Calculated properties

* PbAg2S2 (space group I41/amd): SevenNet-0 (machine-learned potential) formation energy -0.24 eV/atom
* HfWO5 (space group Cm): GAM (remark: doubtful: it includes the strain energy of another functional's geometry) formation energy -2.21 eV/atom
* NiCo2CuSn4 (space group C2/m): r2SCAN formation energy 0.02 eV/atom
* HfW2Si2C5 (space group R3m): PBEsol formation energy 0.25 eV/atom
* barium nickelate (BaNiO3) (space group Pm-3m): r²SCAN+rVV10 (remark: doubtful: it includes the strain energy of another functional's geometry) formation energy -1.77 eV/atom
* In4NP2As (space group Pm): PBEsol formation energy -0.06 eV/atom
* InSc3N3Sb (space group P3m1): HSE06 (remark: doubtful: it includes the strain energy of another functional's geometry) formation energy -1.21 eV/atom
* Ca2AgBiTe4 (space group P2/m): PET-MAD-S 1.6 (machine-learned potential) formation energy -0.97 eV/atom
* Cs2SnF2Br2Cl2 (space group Fmmm): BLYP (remark: doubtful: it includes the strain energy of another functional's geometry) formation energy -1.94 eV/atom
* CrFe3Se4 (space group P-43m): OFR2 (remark: doubtful) formation energy -0.25 eV/atom
* Ag2CrSe2F (space group Pmmn), spins ferromagnetic: WC (remark: doubtful: it includes the strain energy of another functional's geometry) formation energy -0.55 eV/atom
* CuAsSe4 (space group C2/m): r²SCAN+D3(BJ) formation energy 0.02 eV/atom